With PBEsol on HSE06 geometries, we obtain for an In atom occupying a Sn lattice site in rutile stannic oxide (charge +1, spin 1, about C2v symmetry, nucleus: Sn with 6 O at 2.01 to 2.18 Å, 2.18 Å from the atom with the most spin, mean of 2 alike) (remark: not a gapped ground state in this method; the isotropic part lacks core polarization) an a_iso(¹¹⁹Sn) of 76.1 MHz and an A_dip(¹¹⁹Sn) (A∥ = A_iso + 2A_dip) of 2.00 MHz.